compound; system; functional; remark; result
5-atom Nb cluster on a free-standing MoS₂ monolayer with 1/16 of the top-layer S atoms removed; most stable configuration found, no reaction with the surface; DFT-PBEsol; "the same calculation in r2SCAN+rVV10 missed its lab check; each separated part has a vacancy of its own; rests on an intact structure that is metastable against reacting with the surface"; "energy gain per atom on clustering of isolated adatoms (positive if clustering is favourable) -0.37 eV; energy cost of splitting off one atom as an isolated adatom -0.61 eV; energy cost of dividing into two surface-bound clusters with 3 and 2 atoms 0.05 eV"
a 5-atom Co cluster on α-cristobalite SiO2(101) with 2.4 OSiMe3 and 2.4 OH per nm²; lowest form found, unreacted with the surface; DFT-PBEsol; "the same calculation in r2SCAN+rVV10 missed its lab check; may include a change of the surface itself; an atom lies within the surface; rests on an intact structure that is metastable against reacting with the surface"; "energy gain per atom on clustering of isolated adatoms (positive if clustering is favourable) 2.51 eV; energy cost of splitting off one atom as an isolated adatom 2.72 eV; E_f/atom, referenced to the bulk metal 2.62 eV; per-atom atomisation energy of the adsorbed cluster into gas-phase atoms, leaving the clean slab 3.20 eV; energy cost of dividing into two surface-bound clusters with 3 and 2 atoms 3.15 eV"
6-atom Zn cluster on CH₃-covered Si(111) with full coverage of one CH₃ on each top-layer Si atom; most stable configuration found, no reaction with the surface; DFT-PBEsol; "the same calculation in r2SCAN+rVV10 missed its lab check; may include a change of the surface itself; a larger cell may hold a lower, longer shape"; "energy gain per atom on clustering of isolated adatoms (positive if clustering is favourable) 0.38 eV; energy cost of splitting off one atom as an isolated adatom 0.48 eV; E_f/atom, referenced to the bulk metal 1.16 eV; per-atom atomisation energy of the adsorbed cluster into gas-phase atoms, leaving the clean slab 0.42 eV; energy cost of dividing into two surface-bound clusters with 4 and 2 atoms 0.66 eV; energy cost of dividing into two surface-bound clusters with 3 and 3 atoms 1.08 eV"